SrCu4Sn [F-43m]
functional: PET-OMAD-S (machine-learned potential)
longitudinal wave speed cL in a polycrystal: 4.186 km/s
polycrystalline transverse sound velocity: 2.214 km/s
Debye temperature from elastic wave velocities: 291.5 K

VNi5 [F-43m]
functional: SevenNet-l3i5 (machine-learned potential)
lowest ω_opt(Γ) (< 0 if imaginary): -85.54 cm⁻¹

N [P6_3/mmc], +2% biaxial strain parallel to (0001)
functional: rev-vdW-DF2
electron effective mass m*: 1.90 mₑ

FeIr8 [I4/mmm], +3% biaxial strain in the (001) plane, other dimensions held
functional: PBEsol
near-Fermi-level density of states (DOS, window half-width ≈ 0.2 eV): 1.021 states/eV per atom
electron spin polarization in an energy window around EF: 12.68 %
maximum atom-resolved spin moment: 2.479 μB
E_strain: 57.53 meV per atom
average in-plane stress (tensile positive): 20.56 GPa

AgBi3As2Te2 [P-4m2]
functional: optPBE-vdW
formation energy from the elements: 0.1 eV atom⁻¹

1T-TiS2 [P-3m1], +1% uniaxial strain along [0001]
functional: GFN1-xTB (tight binding)
remark: doubtful: it relaxed to a cell whose proportions differ from the given one's by over 8%
near-Fermi-level density of states (DOS, window half-width ≈ 0.2 eV): 1.630 states/eV per atom
mean magnitude of the group velocity on the Fermi surface: 0.506 10⁵ m/s
E_strain: 0.100 meV per atom
uniaxial stress σ (positive in tension): 0.628 GPa

Cu2Bi2O2SSe [P4mm]
functional: r2SCAN+D4
electron effective mass m*: 0.27 mₑ

Al [Pm-3n]
functional: HSE06
bulk modulus B0: 78 GPa
measured: Al (Fm-3m): bulk modulus 70 GPa (typical value)

Ru2In3Pb [Fmmm]
functional: r2SCAN+SOC
atomic volume: 22 Å3/atom

TaMo2B2 [P4/mbm]
functional: LDA
calculated energy gap: 0.0 eV

Ni8CuAu3 [P-6m2], at 3 GPa
functional: r²SCAN
remark: doubtful
net magnetic moment μ: 0.4 μ_B/atom

W6Mo3Cr3C7N5 [P1], +0.5% biaxial strain parallel to (001)
functional: HSE06
near-Fermi-level density of states (DOS, window half-width ≈ 0.4 eV): 0.263 states/eV per atom
E_strain: 1.193 meV per atom
average in-plane stress (tensile positive): 4.043 GPa

Ca2BiI [P4/mmm], 67% unlike-species pairs, P2/m ordering
functional: PBEsol
near-Fermi-level density of states (DOS, window half-width ≈ 0.4 eV): 0.151 states/eV per atom
relative energy E_rel (reference: R-3m ordering): 43.71 meV per atom

Ba4NiTaO8 [Cmmm]
functional: B3PW91
calculated energy gap: 2.1 eV

Rb2CaBr2I2 [I4/mmm], at the lattice parameters of Rb2CaCl2I2
functional: PBEsol
stiffness matrix element C33: 34.75 GPa
stiffness matrix element C44: 2.00 GPa
Voigt-Reuss-Hill Poisson ratio ν_VRH: 0.353

Hf3Ti2S5Se5 [Cm], -1% biaxial strain parallel to (010)
functional: r2SCAN+D3(BJ)
E_strain: 1.329 meV per atom
average in-plane stress (tensile positive): -0.960 GPa

Tl2ZnF4 [I4/mmm]
functional: GW (G₀W₀@HSE06)
calculated Eg (direct): 6.302 eV

Co4RhNi [P-6m2]
functional: r2SCAN+rVV10
remark: without LO-TO splitting
highest optical phonon frequency at Γ: 310 cm⁻¹

MgZrO3 [P4mm]
functional: r2SCAN+D3(BJ)
electron effective mass m*: 0.45 mₑ

Si2GeC3 [Cm], -0.8% biaxial strain parallel to (100)
functional: r²SCAN
maximum first-shell Ge–neighbour separation r_max: 1.980 Å
out-of-plane strain normal to (100): 0.152 %

CuAs2O6 [P-1]
functional: PBEsol+SOC
net magnetic moment μ: 0.1 μ_B/atom

VCo6Ge [P4/mmm], -0.5% biaxial strain in the (001) plane
functional: LDA
net magnetic moment μ: 0.4 μ_B/atom

CaP2GeO6 [R-3], on the lattice of CaB2GeO6
functional: r²SCAN
remark: doubtful: the cells may be in different spin or electronic states, so their differences needn't come from the stated change
stiffness matrix element C11: 395.7 GPa
stiffness matrix element C12: 192.0 GPa
stiffness matrix element C13: 108.3 GPa
stiffness matrix element C33: 211.2 GPa
stiffness matrix element C44: -8.93 GPa

Rb2NiBrCl2I [Amm2]
functional: HSE06
electron effective mass m*: 1.08 mₑ

Mg2SnS4 [I-42m], +1.2% biaxial strain parallel to (100)
functional: r²SCAN
atomic volume: 26 Å3/atom

Ti2MnRh2CoAl2 [P-4m2]
functional: PET-OMat-S (machine-learned potential)
VRH shear modulus G: 91.16 GPa
modulus of elasticity (Hill average): 233.9 GPa
stiffness matrix element C11: 304.8 GPa
stiffness matrix element C12: 109.6 GPa
stiffness matrix element C13: 124.9 GPa
stiffness matrix element C33: 289.2 GPa

Ti2SnSe6 [P-31m], at p = 1 GPa
functional: TPSS
near-Fermi-level density of states (DOS, window half-width ≈ 0.2 eV): 0.316 states/eV per atom

CuIrI6 [C2/m]
functional: HSE06+D3(BJ)
calculated energy gap: 0.0 eV

ZrNb3Se8 [R-3m]
functional: LDA
calculated energy gap: 0.0 eV

FeMn [R-3m]
functional: MEAM (force field)
remark: not the ground state
atomic volume: 12 Å3/atom

PtPdSi2 [P4/mmm]
functional: TM
calculated energy gap: 0.0 eV

Ca2MgAuN [P4/mmm]
functional: PBEsol
stiffness matrix element C33: 130.6 GPa
stiffness matrix element C44: 34.58 GPa
Voigt-Reuss-Hill Poisson ratio ν_VRH: 0.267
longitudinal wave speed cL in a polycrystal: 4.634 km/s
polycrystalline transverse sound velocity: 2.612 km/s
Debye temperature from elastic wave velocities: 321.7 K